According to SevenNet-0 (machine-learned potential), Mg5Zn3O8 [R3m] (+0.5% biaxial strain in the (0001) plane) has an atomic volume of 10.0 A^3/atom.
At the PET-MAD-S 1.6 (machine-learned potential) level, ordered AlP0.2As0.8 [R3m, No. 160] shows an atomic volume of 22.4 A^3/atom.